First-principles data

| Compound | Symmetry | Method | Result |
|---|---|---|---|
| triclinic C19H16CrO3Si | P-1 | r2SCAN+rVV10 | average Bader volume per Cr atom 8.9 Å3; average Bader volume per H atom 6.8 Å3; average Bader volume per Si atom 4.4 Å3; average Bader volume per C atom 12.0 Å3; average Bader volume per O atom 19.8 Å3 |
| LaRh2Sb | Pnma | r2SCAN | average Bader volume per La atom 21.6 Å3; average Bader volume per Rh atom 20.8 Å3; average Bader volume per Sb atom 21.2 Å3 |
| CoPd2Cu | R-3m | r2SCAN | average Bader volume per Co atom 11.4 Å3; average Bader volume per Pd atom 15.0 Å3; average Bader volume per Cu atom 11.8 Å3 |
| rhombohedral Ca2Co2Ni15 | R-3m | r2SCAN | average Bader volume per Ca atom 12.1 Å3; average Bader volume per Co atom 11.4 Å3; average Bader volume per Ni atom 12.6 Å3 |
| orthorhombic La3Au4Zn4 | Immm | r2SCAN | average Bader volume per La atom 22.2 Å3; average Bader volume per Au atom 27.1 Å3; average Bader volume per Zn atom 15.9 Å3 |
| TlRu(SO4)2 | R-3 | r2SCAN | average Bader volume per Tl atom 30.4 Å3; average Bader volume per Ru atom 11.9 Å3; average Bader volume per S atom 3.6 Å3; average Bader volume per O atom 14.4 Å3 |
| monoclinic Ba3YU2O9 | Cm | r2SCAN+U | average Bader volume per Ba atom 24.6 Å3; average Bader volume per Y atom 12.3 Å3; average Bader volume per U atom 15.8 Å3; average Bader volume per O atom 15.2 Å3 |
| tetragonal K2CaP4O12 | I-4 | r2SCAN | average Bader volume per K atom 18.8 Å3; average Bader volume per Ca atom 12.1 Å3; average Bader volume per P atom 2.9 Å3; average Bader volume per O atom 16.1 Å3 |
| trigonal Rb3AgHg2F9 | P-3m1 | r2SCAN | average Bader volume per Rb atom 26.6 Å3; average Bader volume per Ag atom 14.7 Å3; average Bader volume per Hg atom 17.2 Å3; average Bader volume per F atom 15.6 Å3 |
| Y3As2S | P-3m1 | r2SCAN | average Bader volume per Y atom 15.5 Å3; average Bader volume per As atom 32.8 Å3; average Bader volume per S atom 29.1 Å3 |
| rhombohedral KCd2IO6 | R3 | r2SCAN | average Bader volume per K atom 17.1 Å3; average Bader volume per Cd atom 15.8 Å3; average Bader volume per I atom 8.7 Å3; average Bader volume per O atom 14.3 Å3 |
| monoclinic ordered MnSe1.5S0.5 | Pm | r2SCAN+rVV10 | average Bader volume per Mn atom 9.9 Å3; average Bader volume per Se atom 25.9 Å3; average Bader volume per S atom 23.9 Å3 |
| MgPd9Al2 | P4/mmm | r2SCAN | average Bader volume per Mg atom 5.4 Å3; average Bader volume per Pd atom 17.5 Å3; average Bader volume per Al atom 7.1 Å3 |
| tetragonal ErMn12 | I-4m2 | r2SCAN | average Bader volume per Er atom 16.6 Å3; average Bader volume per Mn atom 15.7 Å3 |
| monoclinic InGeF3 | P21/m | r2SCAN+rVV10 | average Bader volume per In atom 27.3 Å3; average Bader volume per Ge atom 19.7 Å3; average Bader volume per F atom 14.5 Å3 |
| monoclinic Ta5Se8 | C2/m | r2SCAN | average Bader volume per Ta atom 14.5 Å3; average Bader volume per Se atom 25.5 Å3 |